{"compound": "ScC", "space_group": "#62", "method": "DFT-r2SCAN", "mean net atomic charge of Sc from Bader analysis [e]": 1.64, "mean net atomic charge of C from Bader analysis [e]": -1.64}